Simulation summary

Hg8Zn7BeS16 (P1) was studied in r2SCANh, where its formation energy from the elements equals -0.60 eV/atom.